First-principles data

compound & space group & theory & centre of the most intense infrared absorption band [cm^-1] & integrated intensity of the strongest infrared absorption band [km/mol] & total integrated IR intensity [km/mol] & frequency of the highest polar LO mode [cm^-1] \\
\hline
potassium hexafluorohafnate (K2HfF6) & C2/c & r²SCAN & 428 & 390 & 1930 & 549 \\
BiTiSbO6 & P312 & r²SCAN & 291 & 2067 & 12334 & 706 \\
Mg2TiO4 & P4122 & r²SCAN & 581 & 794 & 6447 & 782 \\
W2MoTe6 & P-6m2 & r²SCAN+rVV10 and r²SCAN & 238 & 273 & 535 & 293 \\
silver tetracyanoborate (AgBC4N4) & P-43m & r²SCAN & 957 & 446 & 566 & 2314 \\
Sc(NH3)Br3 & P-1 & r²SCAN+rVV10 and r²SCAN & 3405 & 632 & 3059 & 3494 \\
Na4PuO4(OH)3·2H2O & P-1 & r²SCAN and HSE06 & 2656 & 2262 & 14312 & 3748 \\
Sr2Cu2ZnO2Se2 & I4/mmm & r²SCAN & 285 & 1496 & 3891 & 517 \\
Ca3Si9B36C & R3m & r²SCAN & 910 & 937 & 7431 & 1060 \\
Ba2CaIn2O6 & I4/mmm & r²SCAN & 603 & 1791 & 7322 & 669 \\
SnGeO4 & I41md & r²SCAN & 256 & 1328 & 4820 & 785 \\
Ba3BiO3Cl3 & Pnma & r²SCAN+rVV10 and r²SCAN & 501 & 747 & 3921 & 616 \\
ZrIrBi & F-43m & r²SCAN & 182 & 457 & 695 & 201 \\
sodium tetratellurite (Na2Te4O9) & P-1 & r²SCAN & 603 & 1414 & 11039 & 819 \\
SrAgBiS3 & P2_1/m & r²SCAN+rVV10 and r²SCAN & 124 & 688 & 3028 & 274 \\
silver plumbite (Ag2PbO2) & C2/c & r²SCAN & 294 & 761 & 2427 & 534 \\
Ba3Hf2Se7 & I4/mmm & r²SCAN+rVV10 and r²SCAN & 229 & 2033 & 5787 & 276 \\
BaFe2(P2O7)F2 & Pmmn & r²SCAN+U and HSE06 & 1118 & 1791 & 8117 & 1209 \\
NaNiIO6 & P312 & r²SCAN & 524 & 2392 & 3944 & 729 \\
Bi2CuFeO6 & R3 & r²SCAN+U and HSE06 & 299 & 2593 & 11266 & 601 \\
TmWO4Cl & P-1 & r²SCAN & 911 & 1270 & 4928 & 1010 \\
SrS2 & I4/mcm & r²SCAN & 160 & 181 & 517 & 236 \\
Ca2Sn3O8 & P6_3mc & r²SCAN & 404 & 2285 & 8042 & 662 \\
SnMoF6 & C2/m & r²SCAN+U and HSE06 & 467 & 1213 & 4430 & 632 \\
W2MoTe4Se2 & P3m1 & r²SCAN+rVV10 and r²SCAN & 242 & 287 & 452 & 296 \\
Mg2Al2Te2S3 & P-3m1 & r²SCAN+rVV10 and r²SCAN & 279 & 1210 & 3896 & 570 \\
La2B8O15 & P2/c & r²SCAN & 982 & 2999 & 26418 & 1345 \\
AgCuAl2Te4 & I-42m & r²SCAN+rVV10 and r²SCAN & 276 & 1197 & 1639 & 356 \\
Na4NpO5 & I4/m & r²SCAN and HSE06 & 550 & 2392 & 5298 & 692 \\
Cs2Mo3O9(TeO3) & P6_3 & r²SCAN & 634 & 6742 & 21072 & 947 \\
MnSnS4 & P2/m & r²SCAN+rVV10 and HSE06 & 246 & 1107 & 2599 & 365 \\
Ba2Bi2O2Se3 & C2/m & r²SCAN+rVV10 and r²SCAN & 504 & 1619 & 5306 & 569 \\